baddeleyite-type HfO2, substitutional technetium on the hafnium site, spin-polarized, total moment 0 μB at charge state -3 and 1 μB at charge state -4, not the lowest-energy structure but a metastable one at charge state -3
functional: DD-r2SCAN
remark: one charge is never the lowest (negative U); a lower electronic state was found; the host also self-traps holes; such values missed their lab check
emission width at 0 K (hole capture at charge -4): 0.48 eV

beta-Si₃N₄ [#176], Si_N center, on the N site with 3 Si neighbours at a mean 1.73 Å, net spin 0 μB at charge +1 and 1 μB at charge 0
functional: DD-r2SCAN
remark: one charge is never the lowest (negative U); such values missed their lab check
emission width at 0 K (electron capture at charge +1): 0.51 eV
emission width at 0 K (hole capture at charge 0): 0.44 eV

4H-SiC [#186], Agᵢ center, net spin 1 μB at charge 0 and 0 μB at charge -1, in a metastable form at charge 0
functional: HISS
remark: one charge is never the lowest (negative U); such values missed their lab check
emission width at 0 K (electron capture at charge 0): 0.40 eV
emission width at 0 K (hole capture at charge -1): 0.44 eV